r²SCAN predicts that a neutral S vacancy (V_S) (site 3 of 4) in tetragonal Hg3Zn4S7 in I-4m2 (28-atom supercell, elemental reference states) has a formation energy of 2.0 eV.
PET-MAD-S 1.6 (machine-learned potential) predicts that a neutral H interstitial in ZrNbN2 in P63mc (32-atom cell, from the pure elements) has a formation energy of 1.2 eV.
GGA-PBEsol predicts that a neutral Te vacancy (V_Te) in rhombohedral Sc2SbTe in R3m (28-atom supercell, elemental reference states) has a formation energy of 3.8 eV.
GGA-PBEsol gives a neutral Y vacancy (V_Y) (site 2 of 3) in triclinic Y6RuI10 in P-1 (34-atom supercell, elemental reference states) (remark: doubtful: the cell isn't fully relaxed) a formation energy of 2.1 eV.
GGA-PBEsol gives a neutral C vacancy (V_C) in orthorhombic Si3CGe2 in Imm2 (30-atom supercell, elemental reference states) a formation energy of 0.5 eV.
SevenNet-0 (machine-learned potential) predicts that a neutral O interstitial in SnGeSe2 in P21/c (32-atom cell, from the pure elements) (remark: doubtful: it includes the strain energy of another functional's geometry) has a formation energy of -1.0 eV.
vdW-DF3-opt2 gives the neutral H interstitial (H_i) in triclinic GeSiC in P1 (48-atom supercell, elemental reference states) (remark: doubtful: it includes the strain energy of another functional's geometry) a formation energy of 0.2 eV.
HSE predicts that a neutral W vacancy (V_W) in cubic WPdNi4 in F-43m (24-atom supercell, elemental reference states) (remark: doubtful: it includes the strain energy of another functional's geometry) has a formation energy of 2.6 eV.
r2SCAN+D3(BJ) predicts that neutral Se on the Mo site (Se_Mo) (next to 6 S) in monoclinic ordered MoVS2.5Se1.5 in Pm (24-atom supercell, elemental reference states) has a formation energy of 5.2 eV.
r²SCAN gives the neutral C interstitial (C_i) in tetragonal Nb5Ga2Sb in I4/mcm (32-atom supercell, elemental reference states) a formation energy of 0.3 eV.
r2SCAN+D3(BJ) predicts that neutral Nb on the As site (Nb_As) in triclinic AsNbO4 in P-1 (36-atom supercell, elemental reference states) has a formation energy of -1.1 eV.
HSE predicts that a neutral H vacancy in H4CoO2Br2 in C2/m (27-atom cell, from the pure elements) (remark: doubtful: it includes the strain energy of another functional's geometry) has a formation energy of 2.6 eV.
SOGGA predicts that a neutral Cu vacancy (V_Cu) in orthorhombic Ni3Cu in Cmmm (in the nickel-rich limit, using a cell of 32 atoms) (remark: doubtful: it includes the strain energy of another functional's geometry) has a formation energy of 1.9 eV.
SevenNet-0 (machine-learned potential) predicts that a neutral Cl interstitial in Li6PO5Cl in F-43m (52-atom cell, from the pure elements) has a formation energy of 3.9 eV.
MACE-MPA-0 (machine-learned potential) predicts that a neutral In vacancy (V_In) (site 4 of 5) in tetragonal MgLa3In12 in P4/mmm (32-atom supercell, elemental reference states) has a formation energy of 1.3 eV.
r²SCAN gives the neutral H interstitial (H_i) in orthorhombic MgIrP in Pnma (24-atom supercell, elemental reference states) a formation energy of 0.8 eV.
GGA-PBEsol gives a neutral H interstitial in Au4Al3 in I4/mmm (35-atom cell, from the pure elements) a formation energy of 0.9 eV.
HSE predicts that a neutral Cu vacancy (next to 4 Ag and 8 Cu) in Ag2Cu3 in P42/m (30-atom cell, Ag-rich) (remark: doubtful: it includes the strain energy of another functional's geometry) has a formation energy of 0.9 eV.
SCAN+rVV10 predicts that the neutral H interstitial (H_i) in monoclinic ZrVSi2O7 in C2 (33-atom supercell, elemental reference states) (remark: doubtful: it includes the strain energy of another functional's geometry) has a formation energy of 1.4 eV.
GGA-PBEsol predicts that the neutral O interstitial (O_i) in triclinic ordered In0.25Ga0.375Al0.375Sb in P1 (32-atom supercell, elemental reference states) has a formation energy of -2.2 eV.
HSE predicts that neutral Cu on the Sb site (Cu_Sb) (site 3 of 3) in tetragonal Sr2AgCu3Sb4 in P-4m2 (40-atom supercell, elemental reference states) (remark: doubtful: it includes the strain energy of another functional's geometry) has a formation energy of 1.8 eV.
r²SCAN gives the neutral H interstitial (H_i) in triclinic FePO4 in P-1 (36-atom supercell, elemental reference states) a formation energy of 0.1 eV.
OFR2 predicts that neutral B on the Ga site (B_Ga) in tetragonal YRu2Ga2B in P4/mmm (24-atom supercell, elemental reference states) (remark: doubtful: it includes the strain energy of another functional's geometry) has a formation energy of 1.1 eV.
GGA-PBEsol predicts that neutral Ga on the In site (Ga_In) in tetragonal ordered In0.25Ga0.5Al0.25P in I-4 (40-atom supercell, elemental reference states) has a formation energy of -0.4 eV.